| compound | system | method | remark | log10 of the forward rate constant in s⁻¹ at 200 °C | log10 of the forward rate constant in s⁻¹ at 300 °C | log10 of the forward rate constant in s⁻¹ at 400 °C |
|---|---|---|---|---|---|---|
| reaction RuCl2(CO)3* → RuCl2(CO)2* + CO* on Al-terminated RuAl(100) precovered with 1.9 CH3CH(CH2)CH3 per nm² | 1.07 nm² cell | harmonic transition-state theory on RPBE//rev-vdW-DF2 | it may split as it lands; may be too fast, as any rise to the separated fragments isn't counted | -3.3 | -0.8 | 1.0 |